At the TPSS level, face-centered cubic Pd (remark: doubtful) shows a density of states within about 0.4 eV of the Fermi level of 1.561 states/eV per atom. At the DFT-LDA level, Au substituting for Cu in KCuF3 in Pm-3m (25% Au) shows a density of states within about 0.4 eV of the Fermi level of 0.282 states/eV per atom. At the PBE+U level, Ba2SbVO6 in Fm-3m (remark: doubtful) shows a density of states within about 0.4 eV of the Fermi level of 0.329 states/eV per atom and a spin polarisation near the Fermi level of 100 %. At the GGA-PBE level, SiGe in Iba2 shows a density of states within about 0.4 eV of the Fermi level of 0.151 states/eV per atom and an energy of mixing from Si and Ge in the Ia-3 structure of 26.63 meV/atom. According to GGA-PBE, the point defect V_Zr^{0} in ZrWCB in R3m (28-atom cell) has a density of states within about 0.4 eV of the Fermi level of 0.346 states/eV per atom. At the r²SCAN level, Ni3PdGeSi3 in Pm shows a density of states within about 0.4 eV of the Fermi level of 0.275 states/eV per atom. According to r2SCAN+D3(BJ)+SOC, In substituting for Re in HgReO3 in Pm-3m (1 in 8) has a density of states within about 0.4 eV of the Fermi level of 0.501 states/eV per atom. According to GGA-PBEsol, the point defect Sc_Nb (site 1 of 2) in Nb3W3C5 in Cm (11.1% Sc) has a density of states within about 0.4 eV of the Fermi level of 0.377 states/eV per atom. According to rSCAN, LuNi2B2C in I4/mmm (remark: doubtful: the average over energy may be far from the value at the Fermi level itself, and can even change the other way) has a density of states within about 0.4 eV of the Fermi level of 0.387 states/eV per atom. At the GGA-PBE level, the point defect V_N^{0} (next to 1 Hf and 5 Ti) in ordered Hf0.2Ti0.8N in I4/m (30-atom cell) shows a density of states within about 0.4 eV of the Fermi level of 0.452 states/eV per atom. According to GGA-PBE, TaNbN in Cm has a density of states within about 0.4 eV of the Fermi level of 0.385 states/eV per atom. At the r²SCAN level, Sn substituting for Si in orthorhombic PtSi in Pnma (25% Sn) shows a density of states within about 0.4 eV of the Fermi level of 0.249 states/eV per atom. According to GGA-PBEsol, the point defect Sn_Ga in CaGa in Cmcm (12.5% Sn) has a density of states within about 0.4 eV of the Fermi level of 0.554 states/eV per atom. According to optB86b-vdW, ordered PdSe0.25S1.75 in R3 has a density of states within about 0.4 eV of the Fermi level of 0.569 states/eV per atom. According to AM05, Hf2NO in R-3m has a density of states within about 0.4 eV of the Fermi level of 0.377 states/eV per atom. At the GFN1-xTB (tight binding) level, Si7C in R3 shows a density of states within about 0.4 eV of the Fermi level of 0.218 states/eV per atom. According to GGA-PBE, W substituting for Ti in Ti2AlN in P63/mmc (1 in 16) has a density of states within about 0.4 eV of the Fermi level of 0.428 states/eV per atom. At the r²SCAN level, Zr3C2(0001) in R-3c (10.7 Å film) shows a density of states within about 0.4 eV of the Fermi level of 0.710 states/eV per atom. At the rSCAN level, a neutral Li interstitial in beta-LiAl in Fd-3m (32-atom cell) shows a density of states within about 0.4 eV of the Fermi level of 0.191 states/eV per atom. According to PW91, La substituting for Sr in SrGa2Al2 in C2/m (25% La) has a density of states within about 0.4 eV of the Fermi level of 0.302 states/eV per atom. According to GGA-PBEsol, Si4Ge3C in P-43m has a density of states within about 0.4 eV of the Fermi level of 0.112 states/eV per atom and an energy of mixing from SiC and SiGe in the F-43m structure of 259.7 meV/atom. According to vdW-DF, ordered Ge0.125Si0.875 in R3 has a density of states within about 0.4 eV of the Fermi level of 0.093 states/eV per atom. According to r²SCAN, a neutral W vacancy in WRuN in P4/nmm (24-atom cell) has a density of states within about 0.4 eV of the Fermi level of 0.492 states/eV per atom. According to WC, the point defect Zr_Ti in TiSb2 in I4/mcm (1 in 8) has a density of states within about 0.4 eV of the Fermi level of 0.426 states/eV per atom. According to rev-vdW-DF2, ordered NbS0.75Se0.5Te0.75 in Pm has a density of states within about 0.4 eV of the Fermi level of 0.723 states/eV per atom. According to GGA-PBE, the point defect V_C^{0} in ordered Hf0.5Zr0.5C in R-3m (28-atom cell) has a density of states within about 0.4 eV of the Fermi level of 0.190 states/eV per atom. According to GGA-PBE, the point defect P_N (site 1 of 3) in Ti8CN7 in Cmmm (14.3% P) has a density of states within about 0.4 eV of the Fermi level of 0.428 states/eV per atom. According to LAK, Ge substituting for Si (next to 6 Co and 3 Ti) in TiCoSi in P-62m (11.1% Ge) has a density of states within about 0.4 eV of the Fermi level of 0.626 states/eV per atom. At the rev-vdW-DF2 level, Zr substituting for Y in C15 YIr2 in Fd-3m (12.5% Zr) (remark: doubtful: the average over energy may be far from the value at the Fermi level itself, and can even change the other way) shows a density of states within about 0.4 eV of the Fermi level of 0.762 states/eV per atom. At the DFT-LDA level, the point defect V_O^{0} in rutile IrO2 (24-atom cell) shows a density of states within about 0.4 eV of the Fermi level of 0.467 states/eV per atom. At the r²SCAN level, Ti2CoNiSi2 in P21/m shows a density of states within about 0.4 eV of the Fermi level of 0.651 states/eV per atom. At the vdW-DF-C09 level, Si6GeC5 in C2 (remark: doubtful) shows a density of states within about 0.4 eV of the Fermi level of 0.125 states/eV per atom.